When the initial uptake of RuO4 with no inhibitor on clean Ru(10-10) surface versus an a-SiO2 surface with 4.1 OH groups per nm² (10 Pa precursor partial pressure) is calculated with transition-state theory on optB88-vdW//r2SCAN+rVV10 (no better than guessing on published processes) (remark: r2SCAN+rVV10 missed its lab check on sticking probabilities; first steps on ideal surfaces, not a film's selectivity; one patch of a glass that a learned potential made; the limits are for a further step that takes 1 s or no time; the slab has a lower form; this approach missed its lab check on selectivity; uptake on Ru(10-10) may be too high), the lower limit of log10 of the uptake-rate ratio Ru(10-10)/SiO2 at 150 °C is 10.1, the lower limit of log10 of the uptake-rate ratio Ru(10-10)/SiO2 at 250 °C is 9.0, the lower limit of log10 of the uptake-rate ratio Ru(10-10)/SiO2 at 350 °C is 8.2, the log10(uptake rate on Ru(10-10) / uptake rate on SiO2) at 150 °C, upper limit is 22.2, the log10(uptake rate on Ru(10-10) / uptake rate on SiO2) at 250 °C, upper limit is 21.1 and the log10(uptake rate on Ru(10-10) / uptake rate on SiO2) at 350 °C, upper limit is 20.3.